[RPBE//r2SCAN+rVV10] (01-12) GaF3 at the fivefold site, reaction Ga* + 3 F* + 3 C2H6(g) → Ga vacancy + Ga(C2H5)3(g) + 3 HF(g) at a top Ga atom (originally bonded to 5 F), surface area of 2.01 nm² per cell (remark: r2SCAN+rVV10 missed its lab check on which materials etch): overall reaction energy per atom removed = 5.44 eV
[HSE06-D3(BJ)//r2SCAN+rVV10] bulk AlF3 (R-3c), etch reaction AlF3(s) + 2 PEt3(g) → AlF3(PEt3)2(g) (remark: only r2SCAN+rVV10 has a lab check's verdict): overall reaction energy per atom removed = 0.71 eV
[ωB97M-V//r2SCAN+rVV10] amorphous ZrF4, reaction Zr* + 4 F* + 3 Hacac(g) → Zr vacancy + ZrF(acac)3(g) + 3 HF(g) at a top Zr atom (originally bonded to 6 F), surface area of 1.39 nm² per cell (remark: r2SCAN+rVV10 missed its lab check on which materials etch; one site of one small amorphous model): overall reaction energy per atom removed = 2.56 eV
[HSE06-D3(BJ)//r2SCAN+rVV10] bulk ZnF2 (P42/mnm), etch reaction ZnF2(s) + 2 NMe3(g) → ZnF2(NMe3)2(g) (remark: only r2SCAN+rVV10 has a lab check's verdict): overall reaction energy per atom removed = 0.59 eV
[ωB97M-V//r2SCAN+rVV10] SrF2(111) surface, reaction Sr* + 2 F* + 2 CH3COOH(g) → Sr vacancy + Sr(CH3COO)2(g) + 2 HF(g) at a top Sr atom (originally bonded to 7 F), surface area of 1.29 nm² per cell (remark: r2SCAN+rVV10 missed its lab check on which materials etch): overall reaction energy per atom removed = 6.06 eV
[rev-vdW-DF2//r2SCAN+rVV10] fluorinated α-Al2O3(0001), with 10.2 F per nm², reaction Al* + 3 F* + Si(CH3)3(OCH3)(g) → Al vacancy + AlF2(OCH3)(g) + SiF(CH3)3(g) at a top Al atom (originally bonded to 3 F and 3 O), in a rebuilt form of the surface, 1.37 nm² cell (remark: r2SCAN+rVV10 missed its lab check on which materials etch; the surface has many rebuilt forms, and lower ones may exist): overall reaction energy per atom removed = 4.04 eV
[RPBE//r2SCAN+rVV10] CoCl2(10-14) with a single CoCl2 unit added, reaction Co* + 2 Cl* + 2 NH3(g) → CoCl2(NH3)2(g) at the added Co atom (originally bonded to 4 Cl), surface area of 1.49 nm² per cell (remark: not checked against measurements; another spin state is close in energy; its electronic state is in doubt): overall reaction energy per atom removed = -1.27 eV
[rev-vdW-DF2//r2SCAN+rVV10] CdF2(111) surface, reaction Cd* + 2 F* + Ga(NMe2)3(g) → Cd vacancy + CdF(NMe2)(g) + GaF(NMe2)2(g) at a top Cd atom (originally bonded to 7 F), surface area of 1.50 nm² per cell (remark: r2SCAN+rVV10 missed its lab check on which materials etch): overall reaction energy per atom removed = 3.60 eV
[HSE06-D3(BJ)//r2SCAN+rVV10] ScF3(100) at its fivefold site, reaction Sc* + 3 F* + 2 iPrOH(g) → Sc vacancy + ScF(OiPr)2(g) + 2 HF(g) at a top Sc atom (originally bonded to 5 F), 1.62 nm² cell (remark: r2SCAN+rVV10 missed its lab check on which materials etch; includes a rearrangement of the surface; the vacancy's form may be peculiar to r2SCAN+rVV10): overall reaction energy per atom removed = 6.75 eV
[r2SCAN+rVV10] solid HfF4 (C2/c), etch reaction HfF4(s) + 3 H2O(g) → HfF(OH)3(g) + 3 HF(g): overall reaction energy per atom removed = 4.34 eV
[r2SCAN+rVV10] fluorine-terminated m-HfO2(-111) with a F surface density of 18.3 nm⁻², reaction Hf* + 4 F* + 4 C2H6(g) → Hf vacancy + Hf(C2H5)4(g) + 4 HF(g) at a top Hf atom (originally bonded to 6 F; already out on the surface, 6.3 Å from its lattice site), 1.31 nm² supercell with the surface rebuilt (remark: this method missed its lab check on which materials etch; the surface has many rebuilt forms, and lower ones may exist; the surface is metastable, as it has a lower form): overall reaction energy per atom removed = 12.75 eV
[ωB97M-V//r2SCAN+rVV10] SnF4(001) surface, reaction Sn* + 4 F* + 3 CH3OH(g) → Sn vacancy + SnF(OCH3)3(g) + 3 HF(g) at a top Sn atom (originally bonded to 6 F), surface area of 1.65 nm² per cell (remark: r2SCAN+rVV10 missed its lab check on which materials etch): overall reaction energy per atom removed = 5.09 eV
[rev-vdW-DF2//r2SCAN+rVV10] α-PdCl2, (110) surface, reaction Pd* + 2 Cl* + CH3CN(g) → Pd vacancy + PdCl2(CH3CN)(g) at a top Pd atom (originally bonded to 4 Cl), surface area of 1.55 nm² per cell (remark: not checked against measurements): overall reaction energy per atom removed = 3.28 eV
[RPBE//r2SCAN+rVV10] LaCl3(10-10) surface, reaction La* + 3 Cl* + H(Me2amd)(g) → La vacancy + LaCl2(Me2amd)(g) + HCl(g) (Me2amd = N,N'-dimethylacetamidinate) at a top La atom (originally bonded to 8 Cl), surface area of 1.96 nm² per cell (remark: r2SCAN+rVV10 missed its lab check on which materials etch): overall reaction energy per atom removed = 2.50 eV
[ωB97M-V//r2SCAN+rVV10] MnCl2(10-14) surface, reaction Mn* + 2 Cl* + 2 HI(g) → Mn vacancy + MnI2(g) + 2 HCl(g) at a top Mn atom (originally bonded to 5 Cl), surface area of 1.58 nm² per cell (remark: r2SCAN+rVV10 missed its lab check on which materials etch): overall reaction energy per atom removed = 2.82 eV
[ωB97M-V//r2SCAN+rVV10] chlorinated monoclinic HfO2(-111), with 9.2 Cl per nm², reaction Hf* + 4 Cl* + 3 CF3COOH(g) → Hf vacancy + HfCl(CF3COO)3(g) + 3 HCl(g) at a top Hf atom (originally bonded to 4 O and 3 Cl), 1.31 nm² cell (remark: r2SCAN+rVV10 missed its lab check on which materials etch; includes the strain of a crowded layer; may include a rearrangement of the surface): overall reaction energy per atom removed = 1.63 eV